Computed values

Al2O3 on GaN(0001), O atom (bonded to 3 Al at 1.79 to 1.85 Å; 2.5 Å from the defect's centre; 1.0 Å into the amorphous Al2O3 from the interface at the N face (000-1) of GaN) at an N vacancy (charge +3; 0.9 Å into the GaN from the interface at the N face (000-1) of GaN) in a stack by PBEsol ΔSCF on HSE06 geometries (remark: atoms' shifts narrowly missed their lab check; one small model of the interface; the glass has partly ordered) → O 1s chemical shift from the average binding energy in the bulk-like region of the amorphous Al2O3 in the absence of the defect 1.69 eV, initial-state contribution to the O 1s core-level shift relative to the mean line position inside defect-free amorphous Al2O3 2.00 eV, screening contribution to the O 1s binding-energy shift with respect to the average inside the a-Al2O3 without the defect -0.31 eV